Computed values

Task: estimate the transition-state theory on optB88-vdW//r2SCAN+rVV10 (no better than guessing on published processes) result for the initial uptake of tricarbonyl(2,3-dimethylbutadiene)ruthenium with no inhibitor on Si(100)-(2×1), with one NH2 and one H on each dimer, and every NH2 on the same side of the row versus methylated amorphous SiO2 (a model of SiOCH), with 2.8 Si-CH3 and 1.4 OH per nm² (at 10 Pa precursor) (remark: r2SCAN+rVV10 missed its lab check on sticking probabilities; first steps on ideal surfaces, not a film's selectivity; one patch of a glass that a learned potential made; the slab may have a lower form; this approach missed its lab check on selectivity; uptake on SiOCH may be too low).
Answer: log₁₀ uptake-rate ratio, nitrided Si to SiOCH, at 150 °C -4.5